cubic GeIrMgRu (110) surface (F-43m, #216), 6.4 Å film
functional: LDA
calculated band gap: 0.00 eV